| formula | space group | system | method | density of states within about 0.2 eV of the Fermi energy [states/eV per atom] | elastic strain energy [meV atom⁻¹] | average in-plane stress (σ_xx + σ_yy)/2 (tensile > 0) [GPa] |
|---|---|---|---|---|---|---|
| HfWN | P31m | +2.4% biaxial strain in the (11-20) plane, other dimensions held | DFT (LDA) | 0.305 | 30.49 | 14.93 |
| trigonal Ge5Si2C | P3m1 | biaxial ε_∥ = +1%, (0001) plane | DFT (LDA) | 0.079 | 2.177 | 1.958 |